Crystal	Symmetry	Method	Theoretical bandgap energy [eV]
RbCa2Cl5	Immm	HSE06 hybrid DFT	6.24
Rb3K2AuBi2	R-3m	HSE06 hybrid DFT	0.89
β-ZrNBr	-	HSE06 hybrid DFT	2.36
AgPtF4	I4/mcm	HSE06 hybrid DFT	1.43
CuMoF6	P-1	HSE06 hybrid DFT	2.18
C10H18CoN2O8	P2_1/c	r²SCAN+rVV10	1.69
Tl2RhF6	P-3m1	r2SCAN meta-GGA	0.32
Ba7CoV6O21Cl4	Cmcm	r²SCAN+U	3.07